monoclinic Cd2Sn2As2BiSb (No. 5) (under uniaxial strain of -1.2% in the [100] direction) was studied in SevenNet-l3i5+D3(BJ) (machine-learned potential), where its average volume per atom equals 31 Å^3/atom.